Calculated properties

Q: What does r2SCAN+rVV10//rev-vdW-DF2 give for RhCp(CO)2 adsorbed on Rh(111) precovered with 5.1 O per nm² (supercell area of 1.57 nm²) (remark: the same calculation in rev-vdW-DF2 missed its lab check on clean surfaces; it may split as it lands; the slab's lower magnetic state isn't used)?
A: The weakening of adsorption relative to the clean surface (positive if weaker) is 0.43 eV.

Q: What does optB88-vdW//rev-vdW-DF2 give for atomic O adsorbed on Ir(111) precovered with 1.9 (MeCp) per nm² (supercell area of 1.61 nm²) (remark: the same calculation in rev-vdW-DF2 missed its lab check on clean surfaces; the clean surface's cell may differ in width)?
A: The weakening of adsorption relative to the clean surface (positive if weaker) is -0.04 eV.

Q: What does RPBE//rev-vdW-DF2 give for COOH(ads) on Ru(0001) with an initial EtCp coverage of 1.9 per nm² (supercell area of 1.59 nm²) (remark: the same calculation in rev-vdW-DF2 missed its lab check on clean surfaces; the clean surface's cell may differ in width)?
A: The weakening of adsorption relative to the clean surface (positive if weaker) is 0.29 eV.

Q: What does rev-vdW-DF2 give for (CH3)3CN-precovered Mo(110) (2.9 (CH3)3CN per nm²) with adsorbed CH3CH2I (supercell area of 1.75 nm²) (remark: this method missed its lab check on clean surfaces; the clean surface's cell may differ in width)?
A: The weakening of adsorption relative to the clean surface (positive if weaker) is 0.42 eV.

Task: estimate the r2SCAN+rVV10//rev-vdW-DF2 result for AlH(CH3)2 adsorbed on Al-terminated θ-CuAl2(001) precovered with 2.2 acac per nm² (1.83 nm² cell, acac: acetylacetonate) (remark: the same calculation in rev-vdW-DF2 missed its lab check on clean surfaces; the surface itself rearranges; the layer rearranges into a lower form than its reference; the clean surface's cell may differ in width).
Answer: weakening of adsorption relative to the clean surface (positive if weaker) 0.06 eV

Q: What does optB88-vdW//rev-vdW-DF2 give for adsorbed Al(CH3)3 on NiAl(110) (mixed Al/Ni termination, CH3 precoverage 7.5 nm⁻²) (supercell area of 0.94 nm²) (remark: the same calculation in rev-vdW-DF2 missed its lab check on clean surfaces; it binds differently on the clean surface)?
A: The weakening of adsorption relative to the clean surface (positive if weaker) is 0.20 eV.